Calculated properties

reaction Rh(CH2CHCHCH2)(Cp)* → Rh(cyclo[CCHCHCHCH])(CH2CHCHCH2)* + H* on Rh(211) precovered with 7.9 NH per nm², surface cell area 1.78 nm² | r2SCAN+rVV10//rev-vdW-DF2 (remark: the same calculation in rev-vdW-DF2 missed its lab check on clean surfaces' barriers; the slab's lower magnetic state isn't used; it binds differently on the clean surface) | energy of the transition state less that on the clean surface, both relative to the gas 3.14 eV